First-principles data

VN2F4 (space group P-1) was studied in PBEsol (remark: doubtful), where its effective mass of electrons equals 8.91 m0. ScGeTe3 (space group P-31m) was studied in r2SCAN+rVV10, where its effective mass of electrons equals 0.50 m0.